Simulation summary

[r2SCAN with HSE06 band edges] cubic iron titanium silicide (Fe2TiSi) (space group #225), aluminum-for-silicon substitution, in the growth that favours it most: formation energy with Fermi level in mid gap = -0.35 eV
[r2SCAN] CrB-type YSi (space group Cmcm), neutral Y vacancy, Y-rich: defect formation energy = 3.43 eV